{"compound": "interstitial O solute at an asymmetric Σ23 40.5° grain boundary in bcc Mo with (5 1̄4 3)/(5̄ 1̄3 6) boundary planes", "system": "site ranked 36 of 86 by stability with a machine-learned interatomic potential (1 = most stable), 0.66 solute atoms/nm²", "method": "RPBE", "remark": "not checked against measurements", "energy of segregation from the most favorable bulk Mo site (negative for exothermic segregation) [eV]": -1.66}